Computed values

formula & space group & system & functional & remark & result \\
\hline
MoTiNa$_{2}$O$_{6}$ & P$\bar{3}$1c & - & r2SCAN meta-GGA & - & net magnetic moment 0.0 μB per atom \\
MnGeO$_{3}$ ilmenite & - & - & r2SCAN+U & - & overpotential of oxygen evolution 0.57 V; free energy of the step from OH to O 1.80 eV; free energy of adsorbed OH 0.85 eV \\
Ni$_{2}$NaGe$_{2}$ & I4/mmm & (103) slab & RPBE & relaxed again to a volume 9% larger than its try's & adsorption energy of H by RPBE 0.11 eV; adsorption energy of OH by RPBE -0.28 eV; adsorption energy of H less that of OH by RPBE 0.38 eV \\
Al$_{6}$Tc & Cmcm & elements: metals & r2SCAN meta-GGA & - & energy of the cheapest swap of two unlike atoms 1.76 eV \\
MnNb$_{15}$C$_{16}$ & Im$\bar{3}$m & - & GGA-PBEsol & - & net magnetic moment 0.0 μB per atom \\
SnCoPa & F$\bar{4}$3m & - & r2SCAN meta-GGA & - & volume 21 Å³ per atom \\
Ta$_{4}$Er$_{3}$Ho$_{3}$B$_{20}$ & P6/mmm & - & r2SCAN+rVV10 & 4f levels left out & calculated band gap 0.0 eV \\
AgCuZnSiTe4 & Pc & - & HSE06 hybrid DFT & - & calculated least direct gap 1.15 eV; calculated band gap with spin-orbit coupling 0.98 eV; energy above competing phases 17 meV/atom \\